Calculations on the reaction Ta(CH3)3Cl2* → Ta(CH3)2Cl2* + CH3* on Si-terminated TaSi2(10-12) precovered with 17.7 Ta per nm² (1.53 nm² cell) with rev-vdW-DF2 (remark: the layer has a lower arrangement that the search missed; the surface itself rearranges; the saddle is mainly another motion than the bond's breaking) yield a transition-state Ta–C bond length for the bond being broken of 3.50 Å, a rigid-slab imaginary frequency at the first-order saddle point, given as a positive number of 288 cm^-1, a total net Bader charge of the adsorbed species in the TS geometry of -1.81 e and a zero-point vibrational energy correction to the forward reaction barrier of -0.03 eV.